{"compound": "CH3NC(CH3)NCH adsorbed on Co/Si-terminated CoSi(100)", "method": "r²SCAN+rVV10//rev-vdW-DF2", "remark": "the same calculation in rev-vdW-DF2 missed its lab check; the slab's lower magnetic state isn't used", "formation energy E_f with respect to gaseous CH₄, NH₃ and H₂ [eV]": 4.24}
{"compound": "gas-phase dissociation HfCl3(OSiMe3)⁺ → HfCl3 + OSiMe3⁺ (rearranged)", "method": "ωB97M-V//ωB97X-D3(BJ)", "remark": "not checked against measurements", "dissociation energy at 0 K [eV]": 2.55}
{"compound": "Si(111), with one H on each top Si atom", "system": "etch step (*Si)SiI3 + HCl(g) → *SiH + SiI3Cl(g) (HCl breaking the last Si-Si back bond), 1.15 nm² cell", "method": "HSE06-D3(BJ)//r²SCAN+rVV10", "remark": "its k-points omit Γ, so the gap may be too wide", "calculated band gap of the thin slab before the reaction step, including surface states [eV]": 1.85, "slab valence band maximum (VBM) including surface states, relative to vacuum, before reaction [eV]": -5.55, "vacuum-aligned LUMO level of the starting slab [eV]": -3.69, "calculated transition-state bandgap of the thin slab with surface states [eV]": 1.55, "calculated thin-slab band gap including surface states after the reaction step and removal of any gaseous product [eV]": 1.85, "E_HOMO − E_vac of the slab (after the step, any gaseous product desorbed) [eV]": -5.27}
{"compound": "clean GaN(101̄0) slab", "system": "C atom (in CH3; bonded to 3 H, and to Ga of the surface) of reacted SiMe3Cl (split into C2H6ClSi (on Ga and N) and CH3 (on Ga)), adsorption density 1.01 nm⁻²", "method": "PBEsol ΔSCF on r²SCAN+rVV10 geometries", "remark": "its lab check passed, but had no case like this; other products may be lower", "C 1s XPS binding energy referred to the vacuum level of the surface before adsorption and calibrated to a single measured peak [eV]": 288.58}
{"compound": "fluorine incorporated in place of oxygen in an amorphous oxide of In, Ga and Zn in the atomic ratio 1:2:1", "system": "at an O site originally bonded to Ga at 1.83 Å, Zn at 1.91 Å, Ga at 1.97 Å, Fermi level at the conduction band minimum, against ½F2 and ½O2", "method": "hybrid DFT (HSE06)", "remark": "a learned potential made the glass; not checked against measurements; one site in one model; may include the glass's own relaxation; the ion has left its site, so it's more like an interstitial near a neutral vacancy", "formation energy of the defect in the -1 charge state [eV]": 0.36}
{"compound": "gaseous IrCp(cod)", "system": "name: (1,5-cyclooctadiene)(cyclopentadienyl)iridium", "method": "ωB97M-V without VV10//ωB97X-D3(BJ)", "total dipole moment [D]": 1.03}
{"compound": "NH₃-assisted hydrolysis of the Si–O bond in the SiO₂ cluster model Si(OSiH₃)(OH)₂-OSiH₃ in aqueous solution", "system": "3 additional explicit water molecules, 1 M etchant, associative mechanism", "method": "ωB97M-V/C-PCM//B3LYP-D4", "remark": "this method missed its lab check", "ΔG of the reactant complex vs. separated reactants (25 °C) [kJ mol⁻¹]": 18.6, "G(TS1) − G(separated reactants) for Si–O bond formation with H transfer at 25 °C [kJ mol⁻¹]": 60.5, "Gibbs energy of the addition intermediate at 25 °C measured from the isolated reactants [kJ mol⁻¹]": 39.7, "relative free energy of TS2 at 25 °C (Si-O cleavage, separated reactants taken as zero) [kJ mol⁻¹]": 70.3, "product-complex free energy at 25 °C, referenced to the free reactants [kJ mol⁻¹]": 25.5}
{"compound": "Cr atom adsorbed on free-standing defective graphene with a tetravacancy, one C and its first-neighbour shell being absent", "method": "RPBE on r²SCAN+rVV10 geometries", "remark": "the same calculation in r2SCAN+rVV10 missed its lab check", "binding energy at the global-minimum site with respect to the free atom, positive if bound [eV]": 2.15, "energy at the global minimum site vs. adatom on the pristine sheet [eV]": -2.19}
{"compound": "cubic SrTiO3", "space_group": "Pm-3m", "system": "interstitial Ru", "method": "DFT (r2SCAN)", "nearest-neighbor Ru-O distance (charge state +4) [Å]": 1.91, "nearest-neighbor Ru-O distance (charge state +3) [Å]": 1.94, "nearest-neighbor Ru-O distance (charge state +1) [Å]": 2.02, "nearest-neighbor Ru-O distance (charge state 0) [Å]": 2.09}
{"compound": "Si₀.₅Ge₀.₅(100) with coadsorbed OH (on every dimer Si) and H (on every dimer Ge) in an alternating-side pattern along the row", "system": "etch step (*Ge)(*GeH)(*Si)Si(OH) + HF(g) + HF(g) → (*Ge)(*GeH)SiF(OH) + *SiH + HF(g) (HF breaking the Si-Si back bond, with a second HF as the proton's relay), scission of the 2.36 Å bond at the Si center initially coordinated by one O (1.66 Å), one Si (2.36 Å) and two Ge (2.40, 2.47 Å), 1.22 nm² cell", "method": "transition-state theory on RPBE//r²SCAN+rVV10", "remark": "r2SCAN+rVV10 missed its lab check on barriers; one random arrangement of the alloy", "log₁₀ of the surface reaction rate constant k (s⁻¹) from the adsorbed state at 25 °C": -12.0, "log₁₀ of the surface reaction rate constant k (s⁻¹) from the adsorbed state at 250 °C": -1.4, "log₁₀ of the surface reaction rate constant k (s⁻¹) from the adsorbed state at 600 °C": 4.3}
{"compound": "perovskite-type SrHfO₃ with 1 Sr on the Hf sublattice and 1 vacancy on the O sublattice per 8 formula units", "system": "lowest-energy configuration found, zero stress, space group P1, pseudocubic axes with a ≤ b ≤ c", "method": "DFT (PBEsol)", "remark": "not checked against measurements; includes local shifts around the defects", "mean Hf polar displacement along the a axis [Å]": 0.058, "mean Hf polar displacement ⟨ub⟩ [Å]": 0.017, "avg. Hf polar shift ∥ c [Å]": 0.034, "polarization P from ionic displacements and formal charges [μC cm⁻²]": 12.1}
{"compound": "w-Al₀.₆₇Sc₀.₃₃N:B with B at 4.17% of cation sites", "system": "0 GPa, one Al₃₀Sc₁₆B₂N₄₈ quasirandom supercell, lowest of the unconstrained ferroelectric switching paths found, 48 formula units", "method": "DFT (r2SCAN)", "remark": "not checked against measurements", "polarization switching barrier [meV per formula unit]": 46.8}
{"compound": "gaseous StBu", "system": "name: tert-butanethiyl radical", "method": "PBE0-D3(BJ)//ωB97X-D3(BJ)", "remark": "this method's mean absolute error is over its lab check's limit", "adiabatic electron affinity [eV]": 1.92}
{"compound": "MgAl₂O₄ (amorphous)", "system": "reaction Al-O + H2O → Al-OH + H-O of one molecule with one Al-O bond, single site picked for low TS energy, d(Al–O) = 1.84 Å, attacked Al coordination 5 O, leaving O coordination 2 Al + 1 Mg, angles to the bond at that O = 94°, 141°", "method": "PBE0-D3(BJ) on r²SCAN+rVV10 geometries", "remark": "barely checked against measurements; a learned potential made the glass; other bonds change too; probably about 0.2 eV too low, to judge by coupled cluster on molecules; the search is unsure in glasses with a metal; includes the molecule's move from another atom, where it may react more easily; leaves out any barrier to the bond's final parting", "activation energy relative to the molecule's lowest-energy state next to the bond [eV]": 0.53}
{"compound": "the reaction MoOF3* → MoOF2* + F* on Mo(110) precovered with 10.7 O per nm²", "system": "1.12 nm² cell", "method": "harmonic transition-state theory on r²SCAN+rVV10//rev-vdW-DF2", "remark": "the same calculation in rev-vdW-DF2 missed its lab check on clean surfaces' barriers; the layer rearranges into a higher form than its reference, and a lower one may exist; the layer has a lower arrangement that the search missed", "log10(kf/s⁻¹) at 200 °C": 4.4, "log10(kf/s⁻¹) at 300 °C": 5.9, "log10(kf/s⁻¹) at 400 °C": 6.9}
{"compound": "gas-phase reaction AlMe2Cl(NMe3) → AlMe2Cl + NMe3", "method": "ωB97M-V//PBE0-D3(BJ)", "remark": "this method missed its lab check", "BDE at 298 K [kJ mol⁻¹]": 134.7, "reaction Gibbs free energy at 298 K and 1 bar [kJ mol⁻¹]": 82, "reaction Gibbs free energy at 500 K and 1 bar [kJ mol⁻¹]": 46, "reaction Gibbs free energy at 700 K and 1 bar [kJ mol⁻¹]": 12}
{"compound": "MgNi₂Sn", "space_group": "Fm3̄m", "system": "at the r2SCAN equilibrium geometry", "method": "r²SCAN + Boltzmann transport with a constant mean free path", "remark": "this method missed its lab check", "apparent carrier density 1/(e·abs(⟨RH⟩)) at 295 K [×10²² cm⁻³]": 9.89, "Hall mobility per nm of mean free path at 295 K [cm²/Vs]": 0.769}
{"compound": "the reaction Al(C2H5)3* + RhCl3* → Al(C2H5)3Cl* + RhCl2* on Al/Rh-terminated RhAl(110)", "method": "rev-vdW-DF2", "remark": "this method missed its lab check; only an estimate, as no saddle converged", "transition-state energy relative to the separately adsorbed reactants [eV]": 0.58}
{"compound": "Al(C2H5)(hfac) adsorbed on Al-terminated θ-CuAl2(001)", "system": "hfac: hexafluoroacetylacetonate", "method": "rev-vdW-DF2", "work-function difference between the surface with and without the adsorbate, one adsorbate per 1.83 nm² [eV]": 0.26, "maximum harmonic vibrational wavenumber of the adsorbate [cm-1]": 3092}
{"compound": "amorphous In-Zn oxide (In:Zn = 1:5)", "system": "O atom (neighbours Zn at 1.88 Å (which has 4 O), Zn at 1.93 Å (4 O), In at 2.07 Å (5 O); 3.32 Å from the defect) at an O vacancy (charge 0; the missing O was bonded to 3 In; nearest metals In at 1.8 Å, In at 1.9 Å, In at 2.3 Å, Zn at 3.1 Å and Zn at 3.2 Å)", "method": "LAK on r²SCAN geometries", "remark": "such values missed their lab check; a learned potential made the glass", "¹⁷O C_Q [MHz]": 3.78, "η (EFG)": 0.62}
{"compound": "a-InGaZnO₄", "system": "O atom (bonded to 2 In, 1 Ga and 1 Zn; 2.55 Å from the defect) at interstitial H (charge +1; as a hydroxyl; nearest metals Zn at 2.2 Å, In at 2.6 Å, Ga at 2.7 Å, In at 2.8 Å and Ga at 2.9 Å)", "method": "HSE06 on r²SCAN geometries", "remark": "such values missed their lab check; a learned potential made the glass", "¹⁷O C_Q [MHz]": -3.54}
{"compound": "a stack of α-In2Se3 (fourfold side down), α-In2Se3 (fourfold side down) and α-In2Se3 (fourfold side up) (bottom to top) in AbBcA BcCaB CbAaC stacking", "system": "sites lettered from the bottom, anions in capitals", "method": "DFT (LDA)", "remark": "not checked against measurements; rough, as the gap is nearly or fully closed", "ΔV (top vacuum − bottom vacuum) [mV]": -717.6, "out-of-plane 2D polarisation (positive upwards) [pC/m]": -6.354}
{"compound": "TaPt2", "space_group": "Cmcm", "system": "r2SCAN structure, axes c < b < a", "method": "hybrid DFT (HSE06)", "G/A (ballistic) across (001) [×10¹⁵ S/m²]": 0.526, "G/A (ballistic) across (100) [×10¹⁵ S/m²]": 0.374, "G/A (ballistic) across (010) [×10¹⁵ S/m²]": 0.470, "G/A (ballistic) across (110) [×10¹⁵ S/m²]": 0.458, "G/A (ballistic) across (101) [×10¹⁵ S/m²]": 0.497, "G/A (ballistic) across (011) [×10¹⁵ S/m²]": 0.458}
{"compound": "In_N in free-standing monolayer h-BN", "method": "r²SCAN+rVV10", "remark": "not checked against measurements", "formation energy when neutral (from solid In and N2 gas) [eV]": 8.81}